At the HSE06@PBE level, the pyrite-type MgTe₂ (110) surface (9.9 Å slab) shows a CBM depth below vacuum of 3.60 eV.

According to r²SCAN, the V₄NiGa (100) surface (Cmmm) (5.9 Å slab) has an average DOS within approximately ±0.2 eV of the Fermi level of 1.019 states/eV per atom.

At the BEEF-vdW level, In substituting for Au in Au4Ag (C2/m) (1 in 24) shows an average DOS within approximately ±0.4 eV of the Fermi level of 0.277 states/eV per atom.

At the HSE06 level, a (110)-oriented film of MoNi₂Zn (thickness of about 7 Å, with substitution of the outermost Mo by Ti) shows a calculated bandgap energy of 0.00 eV.

At the r²SCAN level, a (100)-oriented film of SrIn₂Bi (around 10 Å in thickness, indices relative to the ordered structure's axes) (remark: doubtful) shows an average DOS within approximately ±0.2 eV of the Fermi level of 0.447 states/eV per atom.

According to PBEsol, the (100) surface of Cd2SeTe (P4/nmm) (8.3 Å film) has a CBM depth below vacuum of 3.87 eV.

According to LDA, a 2D form of CoAsO₄ (C2/m) (1-layer-thick film) (remark: doubtful) has a hole conductivity effective mass (directional harmonic mean) of 4.120 m_0.

At the CAM-B3LYP level, a selenium-for-fluorine substitution in Cs₃SO₄F (P-43m) (1 out of 4) (remark: doubtful: differences from other cells or methods may come from unequal k-meshes, smearings or other settings) shows a maximum spin magnetic moment on a single atom of 0.538 Bohr magnetons.